DFT results

- ordered BaS₀.₅Se₀.₅ (R3̄m), uniaxial [0001] strain of -2.4%, laterally clamped: N12-SX calculated electronic band gap 3.0 eV